ordered Sn₀.₅Ge₀.₅Pb₂ (space group P3m1) was studied in r2SCAN, where its formation energy equals 0.19 eV per atom.

ordered Sn₀.₅Ge₀.₅Sb₂Se₄ (space group C2/m) was studied in rVV10, where its mean radius of the first coordination shell around the selenium site equals 2.958 Å.

TaVC₂ (space group R3̄m) was studied in PBEsol, where its minimum optical phonon frequency ω_min at the Γ point (imaginary modes negative) equals 130.3 1/cm.

KAlTi₂O₆ (space group P4/mmm) was studied in HSE06, where its computed VBM–CBM gap equals 2.28 eV.